Calculated properties

(001)-oriented SrTiO3/SrZrO3 perovskite superlattice, stacking 2/2, all stresses relaxed, Pmc2₁ structure, pc axes, a no longer than b by r2SCAN+rVV10 (remark: not checked against measurements) => a-axis length 4.020 angstrom, b 4.020 angstrom, lattice parameter c 3.989 angstrom, volume per f.u. 64.46 Å³, average cation–anion–cation bond angle between linked octahedra 161.1 °, maximum absolute deviation of the lattice angles α, β, γ from 90° 0.2 °
bare, unpassivated (110) GaAs, N atom (bonded to 2 C and Ti, and to Ga of the surface; one of 2 alike) of intact adsorbed Ti(NMe2)4, coverage 0.74 × 10¹⁴ cm⁻² by r2SCAN ΔSCF on r2SCAN+rVV10 geometries (remark: its lab check passed, but had no case like this) => N 1s BE (vs. E_vac of the adsorbate-free surface, one-point calibration to experiment) 403.64 eV
amorphous oxide with a metal composition of In:Ga:Zn = 2:1:2, O atom (bonded to 2 In and 1 Ga; 2.56 Å from the defect) at interstitial H (charge +1; as a hydroxyl; nearest metals In at 2.5 Å, In at 2.5 Å, In at 2.7 Å, Zn at 3.0 Å and In at 3.3 Å) by r²SCAN (remark: such values missed their lab check; a learned potential made the glass) => electric quadrupole coupling constant C_Q of the O-17 nucleus 5.29 MHz, asymmetry parameter η of the electric field gradient tensor 0.23
layer of atomic H on the ferromagnetic Ni(111) surface, H at a coverage of 10.5 × 10¹⁸ atoms m⁻² by BEEF-vdW on rescaled rev-vdW-DF2 geometries (remark: the same calculation in rev-vdW-DF2 missed its lab check on pure metals) => average adsorption energy per H atom with respect to ½ H2(g), negative for exothermic adsorption -0.34 eV
silicon in #227, Zn dopant on the Si lattice site at the positive (interstitial) Frank partial, Burgers vector 1/3⟨111⟩, line along ⟨110⟩, fault plane (111), core structure: 5/7 ring, with every atom fourfold, one defect per 15.4 Å of line by r²SCAN => shortest interatomic distance from Zn in the bulk crystal (charge state -1) 2.34 angstrom, q_Löwdin(Zn), bulk, defect charge -1 1.25 e, Hirshfeld magnetic moment of Zn in the bulk in charge state -1 0.12 μ_B
wurtzite AlN co-doped with Zn (16.7% of cation sites) and Zr (16.7% of cation sites), (0001) thin film, -1% epitaxial strain, one Al32Zn8Zr8N48 SQS supercell, lowest unconstrained path found for ferroelectric switching of 48 f.u. by r2SCAN+rVV10 (remark: not checked against measurements) => ΔEsw (switching barrier) 75.6 meV per formula unit
rhodium silicide in #62, substitutional Cu on the Rh site by r²SCAN (remark: not checked against measurements) => dissolution energy of Cu with elemental bulk Cu and Rh as reference states 1.66 eV
clean β-Ga2O3(010) slab, ordered monolayer of the phosphonic acid C10H6F17O3P (R-PO(OH)2 → RPO3H* + H*, R = 1H,1H,2H,2H-perfluorodecyl, H* on a surface anion), 2.91 molecules per square nanometre, with 2 in the computational cell by rev-vdW-DF2 (remark: this kind of calculation missed its lab check; such tilts were far too large; protons moved, so the layer isn't quite the equation's product; includes a rearrangement of the surface) => average inclination of the tails to the substrate normal 41.5 °
outward diffusion of H at the N-terminated ε-TaN(10-11) surface, the most weakly bound atom of an adsorbed layer of 9.5 H atoms/nm² (8 per cell), with the others left on the surface, from its most stable site 2.15 to 4.3 Å deep to that up to 2.15 Å deep, no tunneling by RPBE + harmonic transition-state theory on rescaled rev-vdW-DF2 geometries and vibrations (remark: not checked against measurements) => log₁₀(k/s⁻¹) at 200 °C -8.4, log₁₀(k/s⁻¹) at 300 °C -4.6, log₁₀(k/s⁻¹) at 400 °C -1.9
amorphous GaZnO_x (Ga/Zn = 1/5), O atom (bonded to 1 Ga and 3 Zn; 2.66 Å from the defect) at an O vacancy holding one H (charge -1; as H on metal; the missing O was bonded to 1 Ga and 3 Zn; nearest metals Ga at 1.6 Å, Zn at 1.7 Å, Zn at 2.1 Å, Zn at 2.2 Å and Zn at 3.0 Å) by LAK on r2SCAN geometries (remark: such values missed their lab check; a learned potential made the glass; it may ionize in a larger cell; metals trap two of the electrons, and in HSE06 such forms are almost never as stable as charge +1; the sign means little, as η is near 1) => electric quadrupole coupling constant C_Q of the O-17 nucleus 2.87 MHz
gas-phase reaction between In(CH3)3 and atomic O yielding In(CH2)(CH3)2 and OH by abstraction by transition-state theory with Eckart tunneling on PBE0-D3(BJ)//ωB97X-D3(BJ) (remark: in ωB97M-V at 300 °C it's limited by collisions, so only an upper bound; overstated, as the saddle lies below the reactants; the pair may be trapped as a complex) => base-10 logarithm of the limiting high-pressure rate constant k∞ in cm³ molecule⁻¹ s⁻¹ at 100 °C -9.2, base-10 logarithm of the limiting high-pressure rate constant k∞ in cm³ molecule⁻¹ s⁻¹ at 200 °C -9.2, base-10 logarithm of the limiting high-pressure rate constant k∞ in cm³ molecule⁻¹ s⁻¹ at 300 °C -9.1, base-10 logarithm of the limiting high-pressure rate constant k∞ in cm³ molecule⁻¹ s⁻¹ at 400 °C -9.1
diamond (carbon), Rh substitutional, charge 0, spin 1/2, about C3v symmetry, nucleus: C with 4 C at 1.52 to 1.55 Å, 5.44 Å from the atom with the most spin, mean of 3 alike by r2SCAN on HSE06 geometries => Voronoi spin population of the atom 0.009 electrons
β-silicon nitride in #176, substitutional P on the Si site next to an O interstitial defect, spin magnetic moments of 0 and 1 μB in charge states +1 and 0, respectively, metastable in charge state +1 by DD-r2SCAN (remark: it has rearranged away from the named sites; a lower electronic state was found; the pair isn't bound at some charges; such values missed their lab check) => Eem for electron capture at q = +1 (vertical, if radiative) 1.95 eV, vertical optical ionization energy, hole to the valence band, initial charge state +1 5.01 eV
a free-standing (001) film of 6 cation layers cut from tetragonal (P42/nmc) HfO2, indexed on a 3.6 × 3.6 × 5.2 Å cell, with 1 NH3 taken up on each face per 25 Å² cell by PBEsol on r2SCAN+rVV10 geometries (remark: not checked against measurements; the film left that phase as it relaxed, and what it became depends on the search; the bare film is only metastable) => integral adsorption energy per NH3, starting from the uncovered film (negative for exothermic uptake) -1.689 eV
the reaction Rh(cod)(Cp)* + O* → Rh(Cp)* + cyclo[CH(O)CH2CH2CHCHCH2CH2CH]* on Rh(100), cod: 1,5-cyclooctadiene by r2SCAN+rVV10//rev-vdW-DF2 (remark: the same calculation in rev-vdW-DF2 missed its lab check; the path may rise further; the barrier may be too low, as DFT didn't follow the whole path; only an estimate, as no saddle converged) => activation barrier from reactants adsorbed at infinite separation 2.37 eV
uncovered GaP(110) substrate, recoil ejection of Ga from the surface, Ga atom 0.60 Å below the topmost atom, with 3 Ga-P bonds to the surface, 7.103 eV recoil along the outward surface normal, 1.25 nm² cell, 0 K, single trajectory by r2SCAN molecular dynamics => peak retarding force on the recoiling gallium atom 2.85 eV/Å, Ga rise at F_max 1.02 angstrom, ejection angle from the surface normal as the Ga clears the surface 10 °, lateral translational energy of Ga upon detachment from the surface 0.03 eV, substrate kinetic energy as the gallium atom escapes from the surface 0.58 eV, maximum atomic displacement in the slab as the Ga atom clears the surface 0.57 angstrom